crystal & case & method & remark & nonradiative electron capture barrier in the Marcus approximation, charge state +1 before capture [eV] & classical hole trapping barrier from configuration-coordinate potential energy curves, defect charge 0 before capture [eV] & Marcus barrier for hole capture in charge state 0 [eV] \\
\hline
Si-I & Fe-Ga pair ($\mathrm{Fe_{i}}$–$\mathrm{Ga_{Si}}$), total magnetization (μB): 4 for q = +1, 3 for q = 0 & r2SCAN meta-GGA & the carrier changes its orbital on the way; such barriers missed their lab check, and real ones can be far lower & 1.83 & 0.01 & 0.01 \\